Simulation summary

At the r2SCAN+rVV10 level, the band of the twist of CH2 bonded to C and N (2 modes per cell) at the reacting site after the step O-H* + SiMe3(NEt2) → O-SiMe2(NEt2)* + CH4 on α-cristobalite SiO₂(101) surface with 4.9 single silanol groups per nm² (1.6 nm² cell) (remark: the product may have lower forms) shows a relative contribution of the named vibration to the band of 73 %.